Computed values

r²SCAN predicts that the neutral point defect v_O (4-fold site) in manganite (HMnO2) (32-atom supercell, elemental reference states) has a formation energy of 3.85 eV.

GGA-PBE predicts that a neutral Sb vacancy (site 1 of 2) in Al2AsSb (C222) (24-atom cell, from the pure elements) (remark: doubtful: it includes the strain energy of another functional's geometry) has a formation energy of 3.09 eV.

r²SCAN+D3(BJ)-ATM gives a neutral Ru vacancy in ThRu3B2 (P6/mmm) (36-atom cell, from the pure elements) (remark: doubtful: it includes the strain energy of another functional's geometry) a formation energy of 2.51 eV.

GGA-PBEsol gives a neutral O interstitial in NbPO5 (P4/nmm) (28-atom cell, from the pure elements) a formation energy of 1.56 eV.

revPBE+D3 predicts that the neutral point defect v_O in zinc gallium oxide spinel (28-atom supercell, elemental reference states) (remark: doubtful: it includes the strain energy of another functional's geometry) has a formation energy of 4.96 eV.

GGA-PBEsol predicts that the neutral point defect v_Ti in N3TiZr2 (P2/m, No. 10) (24-atom supercell, elemental reference states) has a formation energy of 3.16 eV.

PBE+D3(BJ) gives the neutral point defect v_Se (site 2 of 4) in ordered InSe0.5S0.5 (P1, No. 1) (32-atom supercell, elemental reference states) a formation energy of 2.15 eV.

GGA-PBEsol gives the neutral point defect v_Cd in CaCd3 (Pm-3m, No. 221) (Cd-rich case, periodic cell with 32 atoms) a formation energy of 0.63 eV.

optB88-vdW gives the neutral point defect H_i in hafnium(IV) selenide (HfSe2) (P-3m1, No. 164) (biaxially strained by -1.5% in the (0001) plane, supercell of 27 atoms, hafnium-rich) (remark: doubtful: it includes the strain energy of another functional's geometry) a formation energy of 1.18 eV.

PET-OMat-S (machine-learned potential) predicts that the neutral point defect Se_i in SeTe2Zn3 (P3m1, No. 156) (24-atom supercell, elemental reference states) has a formation energy of 1.58 eV.

DFT-LDA gives the neutral point defect v_Pt in Cu4Pt (Immm, No. 71) (Cu-rich case, periodic cell with 35 atoms) (remark: doubtful: it includes the strain energy of another functional's geometry) a formation energy of 1.85 eV.

PBE+D3(BJ) predicts that the neutral point defect v_Sb in rhombohedral antimony(III) selenide (Se-rich case, periodic cell with 35 atoms) has a formation energy of 1.17 eV.